Sn8Ba13Si6As22 (I-42m), barium-site vacancy, lattice site 16j, frac. coords. 0.13 0.37 0.58, grown under conditions where the defect forms most readily
functional: r2SCAN+rVV10 with HSE06 band edges
formation energy with Fermi level in mid gap: 0.80 eV

BiGa2S4 (P4/nnc), P on S's site
functional: r2SCAN with HSE06 band edges
unpaired electrons (charge +1): 0.00
unpaired electrons (charge 0): 1
unpaired electrons (charge -1): 0.00